According to DD-PBE0 on HSE06 geometries, a defect pair of a B atom occupying a Si lattice site and a P atom occupying a Si lattice site (B_Si–P_Si) in alpha-quartz SiO2 (charge -1, spin 1/2, about C1 symmetry, nucleus: O with 1 B at 1.46 Å and 1 Si at 1.59 Å, 3.82 Å from the atom with the most spin) (remark: this charge is never the stable one) has an isotropic part of the ¹⁷O hyperfine tensor of -5.96 MHz, an anisotropic part b of the ¹⁷O hyperfine interaction (A∥ = a_iso + 2b) of -2.07 MHz, a CQ(¹⁷O) of -5.98 MHz and a ∫(ρ↑ − ρ↓) dV over the atom's Voronoi cell of 0.011 electrons.
At the r2SCAN on HSE06 geometries level, a hafnium–oxygen divacancy (Vac_Hf–Vac_O) in monoclinic HfO2 (charge -1, spin 1/2, on the O site with 3 Hf at a mean 2.08 Å, about C1 symmetry, nucleus: O with 3 Hf at 2.04 to 2.11 Å, 2.55 Å from the atom with the most spin) (remark: this charge is never the stable one; in a test radical the isotropic part was over 25% off the all-electron value) shows an isotropic part of the ¹⁷O hyperfine tensor of -4.01 MHz and an anisotropic part b of the ¹⁷O hyperfine interaction (A∥ = a_iso + 2b) of -4.07 MHz.